Compound; Space group; Functional; Effective mass of electrons [m0]
InAlO3; P63/mmc; r²SCAN+rVV10, without spin-orbit coupling, over all directions; 0.30
HfGeO4; I41/a; r2SCAN; 0.91
strontium pyroantimonate weberite; -; r²SCAN, without spin-orbit coupling, over all directions; 0.34
magnesium cadmium oxide MgCdO2; R-3m; r²SCAN, without spin-orbit coupling, over all directions; 0.26
indium sulfide In2S5; C2/c; r²SCAN, over all directions; 0.42
CuGa2AsSe2; I-4m2; HSE06 with spin-orbit coupling where it matters, over all directions; 0.10
Zn2Sn2AsP3; C2; HSE06 with spin-orbit coupling where it matters, over all directions; 0.10
silver zinc indium selenide AgZnInSe3; C2221; r²SCAN+rVV10, without spin-orbit coupling, over all directions; 0.10